EAM (force field) predicts that an Al6Cu5Ni(010) slab [Cmmm] (6.2 Å slab) has a surface formation energy of 1.23 J m⁻². DFT-PBEsol predicts that the (010) surface of La3NPSb [P21/m] (12.9 Å film) has a surface formation energy of 1.01 J m⁻². mBEEF gives a Ge2IrLa3Sn3(10-10) slab [P-62m] (19.8 Å slab) (remark: doubtful: it includes the strain energy of another functional's geometry) a surface formation energy of 0.56 J m⁻². DFT-PBEsol gives an InPt2Sc3(110) slab [P4/mmm] (9.3 Å slab) a surface formation energy of 1.20 J m⁻². DFT (r2SCAN) predicts that a BiCa(10-10) slab [P63/mmc] (12.6 Å slab) has a surface formation energy of 0.53 J m⁻². HISS predicts that a S4ScY4(110) slab [I4/m] (11.9 Å slab) (remark: doubtful: it includes the strain energy of another functional's geometry) has a surface formation energy of 1.07 J m⁻². LAK predicts that the (110) surface of low-cristobalite AlPO4 [C2221] (10.2 Å film) (remark: doubtful: it includes the strain energy of another functional's geometry) has a surface formation energy of 1.22 J m⁻². SOGGA gives a CrB-type manganese monoboride(100) slab (5.8 Å slab) (remark: doubtful: it includes the strain energy of another functional's geometry) a surface formation energy of 4.21 J m⁻². SevenNet-l3i5 (machine-learned potential) gives the (110) surface of SrCa5Mg4 [P4/mmm] (11.1 Å film) a surface formation energy of 0.34 J m⁻². MS0 gives a N2Ti2WZr(010) slab [Amm2] (10.4 Å slab) (remark: doubtful: it includes the strain energy of another functional's geometry) a surface formation energy of 2.02 J m⁻². DFT-PBEsol predicts that the (110) surface of FeSi2 [P4/mmm] (7.6 Å film) has a surface formation energy of 2.04 J m⁻². DFT-PBEsol gives a scandium digermanide(100) slab [Cmcm] (5.8 Å slab) a surface formation energy of 1.63 J m⁻².